When angelellite (Fe4O3(AsO4)2) (P-1) is calculated with r2SCANh, the theoretical minimum direct band gap is 2.84 eV, the theoretical density is 4.84 g/cm3 and the ΔE vs. competing phases is 0 meV per atom. When it is measured, the density is 4.862 g/cm³ (angelellite, X-ray density from cell). When rhombohedral AlSiTe3 (R-3) is calculated with HSE06, the theoretical minimum direct band gap is 1.97 eV. We ran HSE06 on Ag2SnF7 (C2/c) and found that its theoretical minimum direct band gap is 0.78 eV. We ran HSE06 on rhombohedral HgP (R-3m) and found that its theoretical minimum direct band gap is 0.94 eV. We ran HSE06 on Cs2RbAu3As2 (R-3m) and found that its theoretical minimum direct band gap is 2.01 eV and its theoretical band gap including spin-orbit coupling is 1.74 eV. When monoclinic C2H6SeSCl2 (P21) is calculated with HSE06, the theoretical minimum direct band gap is 3.88 eV. We ran HSE06 on trigonal CaAg2Te2 (P-3m1) and found that its theoretical minimum direct band gap is 1.83 eV and its theoretical band gap including spin-orbit coupling is 1.56 eV. We ran HSE06 on trigonal AlSiCN (P3m1) and found that its theoretical minimum direct band gap is 5.39 eV.